Formula & Symmetry & System & Theory & V/N [A^3/atom] \\
\hline
Ge2SiC & P3m1 & at 1 GPa & DFT-LDA & 15.3 \\
tetragonal InBeP & P4/nmm & - & PET-OMat-S (machine-learned potential) & 19.1 \\